{"compound": "Cl-covered Mo(100) at a coverage of 15.2 Cl atoms/nm², starting from the clean surface", "system": "0.79 nm^2 surface supercell", "method": "r2SCAN+rVV10", "remark": "a rebuilt layer, which a real surface needn't reach; from a provisional projection; r2SCAN+rVV10's magnetism here may be an artefact", "average back-bond ICOHP to Mo before surface modification (bonds that stay intact, surface Mo that receives 3 added Cl) [eV]": -2.21, "average back-bond ICOHP to Mo after surface modification (unbroken bonds, surface Mo with 3 added Cl) [eV]": -1.83}